GeO₃Sr₄ (Cmcm) / r2SCAN / magnetic moment 0.0 μB per atom
AlF₈LiSn (P1̄) / r2SCAN / magnetic moment 0.0 μB per atom
O₇PuV₂ (Pa3̄) / r2SCAN (remark: the magnetic order is undecided) / magnetic moment 0.4 μB per atom
PtCuSi2 (P21/m) / r2SCAN / magnetic moment 0.0 μB per atom
CdCoS2 (Pna21) / r²SCAN+rVV10 / magnetic moment 0.0 μB per atom
CsLaO₁₂Si₂Te₂ (P3̄) / r²SCAN+rVV10 / magnetic moment 0.0 μB per atom
Cu₄MgTh (F4̄3m) / r2SCAN / magnetic moment 0.0 μB per atom
Lu2Pd2In (P4/mbm) / r2SCAN / magnetic moment 0.0 μB per atom
MgCu3 (Pm-3m) / r2SCAN / magnetic moment 0.0 μB per atom
C₂Tl₂Zr₃ (P6₃/mmc) / PBEsol / magnetic moment 0.0 μB per atom
Ni₅O₁₂Ta₃ (P1) / r2SCAN (remark: the magnetic order is undecided) / magnetic moment 0.1 μB per atom
Bi4Cu2O4Te3 (I4/mmm) / HSE06 / magnetic moment 0.0 μB per atom
CsTa₅Te₁₀ (Amm2) / r²SCAN+rVV10 (remark: the magnetic order is undecided) / magnetic moment 0.0 μB per atom
Hf₃Rh₄Te₄ (P4̄3m) / r2SCAN / magnetic moment 0.0 μB per atom
GaMnN₂ (I4̄2d) / r2SCAN (remark: the magnetic order is undecided) / magnetic moment 0.0 μB per atom
AcGaO₃ (R3̄c) / r2SCAN / magnetic moment 0.0 μB per atom
K₄Se₆Zr₃ (R3̄m) / r²SCAN+rVV10 / magnetic moment 0.0 μB per atom
NiSY₂ (Cmcm) / r2SCAN / magnetic moment 0.0 μB per atom
Ni7O8 (Fm-3m) / HSE06 / magnetic moment 0.0 μB per atom
N₁₈NbTaV₁₆ (P6̄m2) / PBEsol / magnetic moment 0.0 μB per atom
cubic Zr2C (Fd-3m) / r2SCAN / magnetic moment 0.0 μB per atom
AgLuNi (Cmcm) / r2SCAN / magnetic moment 0.0 μB per atom
Bi₁₀Br₁₀O₉Pd (P4̄) / r²SCAN+rVV10 / magnetic moment 0.0 μB per atom
La8Ti7TcSb8O48 (P312) / r²SCANh (remark: the magnetic order is undecided) / magnetic moment 0.0 μB per atom